## ScMgRh5P2 (P4/mmm)
r²SCAN results
width of hyperbolic range: 0.00 eV
mean interband ε2 from 800 to 2500 nm: 42

## Mg5Ga (Cmmm)
r²SCAN results
width of hyperbolic range: 0.00 eV
mean interband ε2 from 800 to 2500 nm: 61

## CaLaPt₅Ge₂ (P4/mmm)
r²SCAN results
width of hyperbolic range: 0.00 eV
mean interband ε2 from 800 to 2500 nm: 36

## SrPd3Al2 (P6/mmm)
r²SCAN results
width of hyperbolic range: 0.00 eV
mean interband ε2 from 800 to 2500 nm: 34

## Mg₄Pt₅Cu (P4/mmm)
r²SCAN results
width of hyperbolic range: 0.00 eV
mean interband ε2 from 800 to 2500 nm: 21

## InGa₂ (P6₃/mmc)
r²SCAN results
width of hyperbolic range: 0.00 eV
mean interband ε2 from 800 to 2500 nm: 99

## Ba₂Pd₃PtSb₄ (P4̄m2)
r²SCAN results
width of hyperbolic range: 0.00 eV
mean interband ε2 from 800 to 2500 nm: 28

## Mg2Ni3In3 (P63/mcm)
r²SCAN results
width of hyperbolic range: 0.00 eV
mean interband ε2 from 800 to 2500 nm: 44

## Sc2ZrGaC (P4/mmm)
r²SCAN results
width of hyperbolic range: 0.05 eV
mean interband ε2 from 800 to 2500 nm: 4.6

## PtCu2Zn5 (I4/mmm)
r²SCAN results
width of hyperbolic range: 0.00 eV
mean interband ε2 from 800 to 2500 nm: 36

## VCoB₂ (Pnma)
r²SCAN results
width of hyperbolic range: 0.00 eV
mean interband ε2 from 800 to 2500 nm: 56

## Mg₂Au₂Ga₃ (C2/m)
r²SCAN results
width of hyperbolic range: 0.00 eV
mean interband ε2 from 800 to 2500 nm: 46

## La₄RhIrAu₂ (P2/m)
r²SCAN results
width of hyperbolic range: 0.00 eV
mean interband ε2 from 800 to 2500 nm: 24

## Sr₂PdAu₃Al₄ (P4̄m2)
r²SCAN results
width of hyperbolic range: 0.00 eV
mean interband ε2 from 800 to 2500 nm: 43

## YIrAl₁₁ (C2/m)
r²SCAN results
width of hyperbolic range: 0.00 eV
mean interband ε2 from 800 to 2500 nm: 78

## PdAuZn4 (C2/m)
r²SCAN results
width of hyperbolic range: 0.00 eV
mean interband ε2 from 800 to 2500 nm: 34

## Sr₂Rh₃AuBi₄ (P4̄m2)
r2SCAN+rVV10 results
width of hyperbolic range: 0.00 eV
mean interband ε2 from 800 to 2500 nm: 32

## Ta₃WMo₈ (Immm)
r²SCAN results
width of hyperbolic range: 0.00 eV
mean interband ε2 from 800 to 2500 nm: 37

## SrAl₁₂ (I4/mmm)
r²SCAN results
width of hyperbolic range: 0.00 eV
mean interband ε2 from 800 to 2500 nm: 96

## Sc₂RhPdGa₄ (Amm2)
r²SCAN results
width of hyperbolic range: 0.00 eV
mean interband ε2 from 800 to 2500 nm: 27

## Cu₂GaS₃ (Imm2)
r²SCAN results
width of hyperbolic range: 0.01 eV
mean interband ε2 from 800 to 2500 nm: 5.5

## Mg₆PdPt₂ (P3̄m1)
r²SCAN results
width of hyperbolic range: 0.00 eV
mean interband ε2 from 800 to 2500 nm: 31

## SrLaSeS (R3m)
r2SCAN+rVV10 results
width of hyperbolic range: 0.00 eV
mean interband ε2 from 800 to 2500 nm: 3.8

## AgNb₂S₄ (P3m1)
r2SCAN+rVV10 results
width of hyperbolic range: 0.42 eV
mean interband ε2 from 800 to 2500 nm: 1.6